Calculated properties

* CsRbLiInCl6 (R3m): PBEsol+D3(BJ) (remark: doubtful: it includes the strain energy of another functional's geometry) energy of formation -1.83 eV per atom
* NiAg, (110)-oriented slab, approximately 8 Å thick: PBE net moment 0.19 μB per atom
* ordered In0.75Ga0.25Te0.5Se0.5 (C2, No. 5): PBEsol lowest optical phonon at the zone centre (negative if imaginary) -38.14 cm⁻¹
* TiCrTe4 (C2/m), sheet, 1 layer: rev-vdW-DF2 mean distance to the nearest neighbour 2.712 Å, height between the outermost atoms 3.490 Å, lattice constant a 3.739 Å, lattice constant b 6.250 Å
* TiSnS4 (C2/m, No. 12), two-dimensional (2D) nanosheet, 2 ML: LDA work function 6.52 eV
* Nb2AsP (Imm2), (010) surface, 15.3 Å film: PBEsol density of states within about 0.2 eV of the Fermi level 0.432 states/eV per atom
* ordered Si0.5Ge1.5N2O (P1, No. 1): LDA (remark: doubtful: it includes the strain energy of another functional's geometry) energy of mixing from Si2N2O and Ge2N2O in the Cmc21 structure 1.775 meV/atom
* rhombohedral antimony triselenide (R-3m, No. 166), two-dimensional (2D) nanosheet, 3 ML: PBE+D3(BJ) calculated band gap 0.15 eV [experimental value: bulk Sb2Se3 (orthorhombic, Pnma): band gap 1.2 eV]